Simulation summary

compound  system  theory  quadrupole coupling constant C_Q(²⁷Al) [MHz]  Voronoi spin population of the atom [electrons]
α-alumina  Mo at the Al position (Mo_Al), charge +1, spin 1, about C1 symmetry, nucleus: Al with 6 O at 1.83 to 1.99 Å, 3.54 Å from the atom with the most spin, mean of 2 alike  r²SCAN on HSE06 geometries  2.66  0.004